First-principles data

Ge2BiSbS5 (R3m), +1.5% uniaxial strain along [1-100]; rev-vdW-DF2; length of lattice vector a: 3.905 angstrom; c-axis lattice parameter: 48.70 angstrom; crystallographic density D$_x$: 4.980 g/cc; avg. NN distance r$_{NN}$: 2.640 angstrom; shortest center-to-vertex distance in the Bi coordination polyhedron: 2.702 angstrom; longest center-to-vertex distance in the Bi coordination polyhedron: 3.006 angstrom
MoW$_3$S$_8$ (R3m, #160), biaxial ε$_∥$ = -0.75%, (0001) plane; PBE+D3(BJ); length of lattice vector a: 6.266 angstrom; c-axis lattice parameter: 18.14 angstrom; crystallographic density D$_x$: 7.303 g/cc; avg. NN distance r$_{NN}$: 2.400 angstrom; shortest center-to-vertex distance in the S coordination polyhedron: 2.399 angstrom; longest center-to-vertex distance in the S coordination polyhedron: 2.405 angstrom
V$_6$PbGe (P-6m2, #187); GGA-PBEsol; length of lattice vector a: 5.504 angstrom; c-axis lattice parameter: 4.413 angstrom; crystallographic density D$_x$: 8.398 g/cc; avg. NN distance r$_{NN}$: 2.599 angstrom
H$_2$MnFeO$_4$ (Pmc2$_1$, #26), -1.5% uniaxial deformation along [010]; r²SCAN; length of lattice vector a: 3.060 angstrom; unit cell dimension b: 4.469 angstrom; c-axis lattice parameter: 9.789 angstrom; crystallographic density D$_x$: 4.386 g/cc; avg. NN distance r$_{NN}$: 1.390 angstrom; shortest center-to-vertex distance in the H coordination polyhedron: 0.992 angstrom